Computed values

α-trilithium nitride, +0.5% (0001) biaxial strain by DFT (PBEsol) -> orientationally averaged effective hole mass (harmonic average) 1.348 m_e, E_strain 0.085 meV atom⁻¹, mean in-plane stress (negative in compression) 0.782 GPa
ordered Sn0.5Si0.5O2 [Cmmm], +1.5% (010) biaxial strain, out-of-plane dimension fixed by r2SCAN+rVV10 -> orientationally averaged effective hole mass (harmonic average) 1.363 m_e, E_strain 10.29 meV atom⁻¹, mean in-plane stress (negative in compression) 11.23 GPa
Al3PAs2 [Cmc21], -1.5% axial strain in the [010] direction by RPBE -> orientationally averaged effective hole mass (harmonic average) 0.356 m_e
tetragonal perovskite barium metatitanate, +2.4% (110) biaxial strain by DFT (r2SCAN) (remark: doubtful) -> orientationally averaged effective hole mass (harmonic average) 1.286 m_e
InGa2P3 [R3], at 4.5 GPa by TASK -> orientationally averaged effective hole mass (harmonic average) 0.310 m_e
SnBiInTe4, sheet by DFT (PBEsol) (remark: doubtful: the gap is so narrow that the bands may be inverted) -> orientationally averaged effective hole mass (harmonic average) 0.216 m_e
Cd2SO4 [P2/c] by DFT (PBEsol) -> orientationally averaged effective hole mass (harmonic average) 0.585 m_e
LaTaN2O [Fmmm], +2% axial strain in the [010] direction by DFT (r2SCAN) (remark: doubtful) -> orientationally averaged effective hole mass (harmonic average) 1.987 m_e
TiSiC2 [P3m1], at 12 GPa by DFT (PBE) (remark: doubtful) -> orientationally averaged effective hole mass (harmonic average) 1.468 m_e
ordered Sn0.125Si0.875C [R3m], applied [0001]–[1-100] shear of +2.4% by GFN1-xTB (tight binding) -> orientationally averaged effective hole mass (harmonic average) 1.371 m_e
ordered Y3Sc0.5Ga0.5N4 [C2/m] by r2SCAN+rVV10 -> orientationally averaged effective hole mass (harmonic average) 0.442 m_e
lanthanum yttrium scandium oxide LaYSc2O6 [P-3m1], applied [11-20]–[0001] shear of +3.6% by DFT (PBEsol) (remark: doubtful) -> orientationally averaged effective hole mass (harmonic average) 1.634 m_e
WMo3S8 [Imm2], +1.6% biaxial strain in the (010) plane by TPSS -> orientationally averaged effective hole mass (harmonic average) 0.625 m_e
Al3As2Sb [P3m1], +1% (0001) biaxial strain, out-of-plane dimension fixed by DFT (LDA) -> orientationally averaged effective hole mass (harmonic average) 0.272 m_e, E_strain 2.331 meV atom⁻¹, mean in-plane stress (negative in compression) 1.583 GPa
ordered PbHf0.5Ti0.5O3 [P4mm] by DFT (PBE) -> orientationally averaged effective hole mass (harmonic average) 0.556 m_e
ordered Ga0.5Al0.5P0.75As0.25 [Pm], +3.6% axial strain in the [100] direction by DFT (PBEsol) -> orientationally averaged effective hole mass (harmonic average) 0.213 m_e, E_strain 10.16 meV atom⁻¹, uniaxial stress (tension positive) 4.406 GPa